pentlandite-type Co$_8$RuS$_8$ (110) surface, top layer half a layer of Co$_4$S$_4$, then Co$_4$RuS$_4$ and Co$_4$S$_4$ | r²SCAN | WF: 4.29 eV